Computed values

Within HSE06@PBE, a nanosheet of GaS (P-6m2) (2-layer slab) is found to have an IP of 6.41 eV. Experiment gives GaS (P63/mmc) an ionisation energy of 6.5 eV.
A sheet of InGaS2 (P-3m1) (3 layers) was studied in r2SCAN+rVV10 (remark: doubtful), where its IP equals 6.00 eV.